Calculated properties

Formula; Space group; Theory; Bulk elastic modulus [GPa]
Co4CdInGe4; C2/m; DFT (PBEsol); 134
Ta2NbPt3Al6; Cmmm; DFT (PBEsol); 180
YLuAgO2; I4mm, tetragonal; DFT (PBEsol); 88
Ta2NbCN2; Ama2, orthorhombic; SevenNet-l3i5 (machine-learned potential); 297
BaSrMg4; Imm2, orthorhombic; PET-OMat-S (machine-learned potential); 19
Hf3NbCN3; Pmmm, orthorhombic; HSE06 hybrid DFT; 285
ScNb2Ru3; P4/mmm; PET-OMat-S (machine-learned potential); 189
Ti2TaWN4; I4/mmm, tetragonal; MACE-MPA-0 (machine-learned potential); 295